Computed values

Task: estimate the r2SCAN result for NiCu₅Zn₂ [#123].
Answer: EFG V_zz (Ni) -2.24 ×10²¹ V/m², quadrupole asymmetry parameter for nickel 0.00, unsigned quadrupole coupling constant (QCC) of Ni 8.78 MHz and highest Ni NQR frequency 4.39 MHz

Task: estimate the r2SCAN result for Mg₃Ag₂Zn₂Ga₄ [#164].
Answer: calculated E_g 0.00 eV